{"formula": "BaPt₂SnSb", "sg": "P2₁/m", "xc": "r2SCAN meta-GGA", "colour CIELAB (L*)": 77, "colour CIELAB (a*)": 2, "colour CIELAB (b*)": 19, "colour CIELAB (C*)": 19}
{"formula": "Ho2Sb5", "sg": "P21/m", "xc": "r2SCAN+rVV10", "mean interband ε2 from 800 to 2500 nm": 35}
{"formula": "CaCu₂SnS₄", "sg": "I4̄2m", "case": "119Sn Mössbauer spectrum", "xc": "r2SCAN meta-GGA", "isomer shift against CaSnO3 or SnO2 (Sn) [mm/s]": 1.52, "quadrupole splitting (Sn) [mm/s]": 0.15, "field gradient Vzz (Sn) [×10²¹ V/m²]": -1.83, "field gradient's asymmetry (Sn)": 0.00}
{"formula": "Sr₃TeO₄I₂", "sg": "Amm2", "xc": "r2SCAN shifted to the HSE06 gap with spin–orbit coupling", "refractive index at long wavelengths": 1.96, "electronic permittivity": 3.85, "refractive index at 589 nm": 2.01, "birefringence at long wavelengths": 0.102, "birefringence at 589 nm": 0.111, "Abbe number": 27}